Simulation summary

crystal & symmetry & system & method & result \\
\hline
MnCo$_{7}$ & Cmm2 & uniaxial [100] strain of +3%, laterally clamped & DFT (PBE) & mean distance to the nearest neighbour 2.483 Å; shortest distance from Mn to its first shell of neighbours 2.509 Å; longest distance from Mn to its first shell of neighbours 2.565 Å \\
PbAl$_{2}$SnO$_{6}$ & P$\bar{3}$m1 & cell parameters taken from PbAl$_{2}$TiO$_{6}$ & DFT (PBE) & mean distance to the nearest neighbour 1.912 Å; mean distance from the Sn site to its 8 nearest neighbours 2.195 Å \\
MgYAuPb & F$\bar{4}$3m & biaxially strained by +2% in the (001) plane, cell otherwise fixed & DFT (PBE) & mean distance to the nearest neighbour 3.172 Å; shortest distance from Y to its first shell of neighbours 3.172 Å; longest distance from Y to its first shell of neighbours 3.172 Å \\
VCrSe2 & C2/m & +2.4% uniaxial strain along [010], other dimensions held & DFT (PBE) & mean distance to the nearest neighbour 2.583 Å; shortest distance from Cr to its first shell of neighbours 2.571 Å; longest distance from Cr to its first shell of neighbours 3.002 Å \\